Compound & System & Method & Remark & log10(R_Mo(110)/R_HfO2) for uptake at 250 °C & log10(R_Mo(110)/R_HfO2) for uptake at 400 °C & log10(R_Mo(110)/R_HfO2) for uptake at 550 °C \\
\hline
bare Mo(110) versus amorphous HfO2 with 6.7 OH per nm² & initial uptake of MoCl5 after the inhibitor pyridine (100 Pa; a layer with a one-molecule gap in each cell wherever it stays), precursor at 10 Pa & transition-state theory on r2SCAN+rVV10 (no better than guessing on published processes) & this method missed its lab check on sticking probabilities; first steps on ideal surfaces, not a film's selectivity; one patch of a glass that a learned potential made; this approach missed its lab check on selectivity; uptake on HfO2 may be too high; uptake on Mo(110) may be too high & 0.0 & 0.0 & 0.0 \\